[r²SCAN] cubic cobalt monosilicide (CoSi) (P2_13): bulk modulus (uniform strain with no internal relaxation) = 252 GPa
[r²SCAN] hexagonal tantalum nitride (TaN) (P-6m2): bulk modulus (uniform strain with no internal relaxation) = 361 GPa
[r²SCAN] cubic tungsten mononitride (WN) (Pm-3m): bulk modulus (uniform strain with no internal relaxation) = 372 GPa
[r²SCAN] a-TaC, spin-unpolarized (remark: not checked against measurements; a learned potential made the glass; rough, from one cell): bulk modulus = 240 GPa
[r²SCAN] hexagonal pentatitanium trisilicide (Ti5Si3) (P6_3/mcm): bulk modulus (uniform strain with no internal relaxation) = 154 GPa
[r²SCAN] orthorhombic titanium monosilicide (TiSi) (Pnma): bulk modulus (uniform strain with no internal relaxation) = 155 GPa